Calculated properties

At the PBEsol level, the (11-20) surface plane of Sc2InS (R3m, no. 160) (5.3 Å thick film) shows a work function φ of 3.35 eV. At the HSE06 level, the (110) surface plane of TiTaNiAu (P4mm, no. 99) (4.5 Å thick film) shows a work function φ of 4.28 eV. At the HISS level, a (110)-cut slab of Ag3CuAl2 (~9 Å thick, indexed on the ordered crystal's axes, outermost Ag replaced by Au) (remark: doubtful) shows a work function φ of 4.52 eV. According to r2SCAN, the (010) surface of Ag2Te2S (C2/m) (8.5 Å film) has a work function φ of 5.19 eV. According to v2-sregTM, the (10-10) surface plane of Co2AlSi2 (P-3m1, no. 164) (13.5 Å thick film) has a work function φ of 4.81 eV. At the HSE06 level, the (11-20) surface of Ti2GaC (R-3m) (6.1 Å film) shows a work function φ of 3.30 eV. At the r²SCAN+SOC level, the (001) surface plane of SrCaAg (C2/m, no. 12) (21.7 Å thick film) shows a work function φ of 2.75 eV. According to r2SCAN, the (110) surface plane of MgSc3Fe2 (P4/mmm, no. 123) (4.4 Å thick film) has a work function φ of 2.79 eV. According to r²SCAN+SOC, the (110) surface plane of MoAl4 (I4/m, no. 87) (9.3 Å thick film) has a work function φ of 4.11 eV. At the r2SCAN level, the (100) surface plane of HfTiZnGa (I-4m2, no. 119) (4.1 Å thick film) shows a work function φ of 3.87 eV. At the r2SCAN level, the (010) surface plane of Ru5Pt2 (Immm, no. 71) (7.6 Å thick film) shows a work function φ of 5.06 eV. At the PBEsol level, the (010) surface plane of orthorhombic cobalt diselenide (17.2 Å thick film) shows a work function φ of 5.10 eV. At the rev-vdW-DF2 level, a sheet of Ge2Te3 (R-3m) (1 layer) shows a work function φ of 5.11 eV. At the r2SCAN level, the (100) surface of Au2CuSn3 (C2/m) (6.5 Å film) (remark: doubtful) shows a work function φ of 4.51 eV. At the r2SCAN level, the (110) surface of Mn3Co (Fm-3m) (6.0 Å film) shows a work function φ of 4.27 eV. According to r²SCAN+SOC, the (0001) surface plane of iron (R-3m, no. 166) (7.7 Å thick film) (remark: doubtful) has a work function φ of 5.04 eV. In the lab, Fe (Im-3m) shows a work function of 4.81 eV. According to r2SCAN, the (001) surface plane of NiSeS (P213, no. 198) (11.3 Å thick film) has a work function φ of 4.95 eV. According to HSE06, the (111) surface of Hf6In2S (Fm-3m) (5.3 Å film) has a work function φ of 4.23 eV. According to r2SCAN, the (10-10) surface plane of Sc6ZnBi2 (P-62m, no. 189) (6.7 Å thick film) has a work function φ of 3.44 eV. According to BEEF-vdW, the (001) surface of Ti5Ru6As (Immm) (19.3 Å film) has a work function φ of 4.68 eV. According to r2SCAN, the (110) surface plane of Ru2AlSi (P4/mmm, no. 123) (4.1 Å thick film) has a work function φ of 4.72 eV. According to HSE12s, the (100) surface plane of Ta2NbW5 (I4/mmm, no. 139) (11.3 Å thick film) has a work function φ of 4.88 eV. At the HISS level, the (11-20) surface of Fe2CoNi (R3m) (4.9 Å film) (remark: doubtful: the cells may differ in a second way, such as a distortion that only some of them made, so their differences needn't come from the stated change) shows a work function φ of 3.91 eV. At the LDA level, the (100) surface plane of Ni2HfGe2 (P4/nmm, no. 129) (3.8 Å thick film) shows a work function φ of 4.68 eV. According to r2SCAN, the (11-20) surface of Ti4AuC2Sb (P-6m2) (4.7 Å film) has a work function φ of 3.87 eV. According to PBEsol, the (100) surface plane of Ba2CuO3 (Immm, no. 71) (3.8 Å thick film) (remark: doubtful) has a work function φ of 1.26 eV. At the r2SCAN level, the (100) surface of RuCuAl4 (P4/nbm) (11.9 Å film) shows a work function φ of 4.33 eV. At the mBEEF level, the (110) surface of HfAgZn (I4mm) (10.8 Å film) shows a work function φ of 4.17 eV. According to PBEsol, the (11-20) surface plane of La3Bi2S (P-3m1, no. 164) (4.5 Å thick film) has a work function φ of 3.07 eV. According to HSE06, the (001) surface plane of Sc2RhGeSi (C2/m, no. 12) (8.4 Å thick film) has a work function φ of 3.67 eV. At the r2SCAN level, the (110) surface plane of RhCo4 (I4/mmm, no. 139) (3.6 Å thick film) shows a work function φ of 4.60 eV. At the PBEsol level, the (100) surface plane of VMoN (P4/nmm, no. 129) (7.2 Å thick film) shows a work function φ of 4.10 eV.